DFT results

crystal	symmetry	system	method	remark	result
Hf4S7Se	Cm	sheet, 1 layer	r2SCAN+D3(BJ)	-	electron affinity χ 5.1 eV
AgCu4	I4/mmm	(110)-oriented surface, 7.5 Å film	PBEsol	doubtful	electronic density of states near the Fermi level (within about 0.2 eV) 0.347 states/eV per atom